First-principles data

crystal, system, theory, remark, result
interstitial B in a stack of amorphous HfO2 between TiN(001) electrodes, "1.3 Å from the electrode's outer plane at interface 1, 8.6×10¹³ per cm²", r²SCAN, one site in one model; not checked against measurements, formation energy at the electrode's Fermi level (against α-rhombohedral B) 1.81 eV
"Al in place of N in the a-Ta2O5 stack between TiN(001) electrodes, with an added 5.2 O/nm²", "1.5 Å from the electrode's outer plane at interface 1, at a site bonded to 5 Ti, 8.6×10¹³ per cm²", HSE06, one site in one model; the defect moves or rebonds away from this site; includes a wider rearrangement of the stack; a hybrid's energy for a metal is a doubtful reference; not checked against measurements, formation energy at the electrode's Fermi level (against fcc Al and N2 molecules) 1.32 eV
interstitial-type Cl defect in an electrode/dielectric/electrode stack of Ru(0001) and amorphous HfO2, "1.8 Å from the electrode's outer plane at interface 1, 10.5×10¹³ per cm²", HSE06, one site in one model; run without spin; not checked against measurements, "formation energy with E_F at the electrode Fermi level, relative to Cl2 molecules -1.62 eV"
interstitial H in a stack of monoclinic HfO2(010) between Mo(110) electrodes, "3.5 Å from the electrode's outer plane at interface 1, in the monoclinic HfO2, 9.4×10¹³ per cm²", r²SCAN, one site in one model; the defect moves or rebonds away from this site; only one void was searched; not checked against measurements, "formation energy with E_F at the electrode Fermi level, relative to H2 molecules 0.42 eV"
N_O in the a-HfO2/a-SiO2 stack between TiN(001) contacts with 1.7 excess O per nm², "5.0 Å from the electrode's outer plane at interface 1 (with the amorphous HfO2), in the amorphous HfO2, at a site bonded to 4 Hf, 8.6×10¹³ per cm²", LAK, one site in one model; not checked against measurements, "defect formation energy for electrons exchanged with the electrode Fermi level, with respect to N2 and O2 molecules 2.35 eV"